crystal, space group, system, method, electron work function [eV]
CrOs3, P63/mmc, (20-21) slab, r2SCAN meta-GGA, 5.0
Pr12Ni6Tl, Im-3, "(111) slab, no spin", r2SCAN meta-GGA, 3.0